DFT results

compound & symmetry & system & theory & result \\
\hline
Ti$_4$MoCo$_3$ & P4/mmm, #123 & (110) slab, 6.4-Å-thick slab & hybrid DFT (HSE06) & electronic density of states near the Fermi level (within about 0.2 eV) 0.609 states/eV per atom \\
Y2ZrSb3 & I4/mmm & (001) surface, 9.0 Å film & hybrid DFT (HSE06) & electronic density of states near the Fermi level (within about 0.2 eV) 0.285 states/eV per atom \\
VCuAl & - & (001) film, about 8 Å thick, with Au for the outermost Cu & WC & electronic density of states near the Fermi level (within about 0.2 eV) 0.700 states/eV per atom \\
Co$_4$PtNi$_4$ & I4/mmm, #139 & (110) slab, 10.6-Å-thick slab & DFT-PBEsol & electronic density of states near the Fermi level (within about 0.2 eV) 1.109 states/eV per atom; spin polarization near E$_F$ -70.01 %; maximum local spin moment 1.938 μB \\
Ti$_2$TaGe$_2$ & P4/mbm, #127 & (100) slab, 13.5-Å-thick slab & r2SCAN+D3(BJ)-ATM & electronic density of states near the Fermi level (within about 0.2 eV) 0.702 states/eV per atom \\
TiW$_2$Mn & - & (110) film, thickness of about 9 Å, with substitution of the outermost Ti by Hf & DFT-PBEsol & electronic density of states near the Fermi level (within about 0.2 eV) 0.968 states/eV per atom; spin polarization near E$_F$ -3.42 %; maximum local spin moment 1.388 μB \\
Mg$_4$NbRh$_5$ & P4/mmm, #123 & (101) slab, 12.2-Å-thick slab & hybrid DFT (HSE06) & electronic density of states near the Fermi level (within about 0.2 eV) 0.370 states/eV per atom \\
NbPd$_2$ & I4/mmm, #139 & (110) slab, 7.1-Å-thick slab & r2SCAN+rVV10 & electronic density of states near the Fermi level (within about 0.2 eV) 0.740 states/eV per atom \\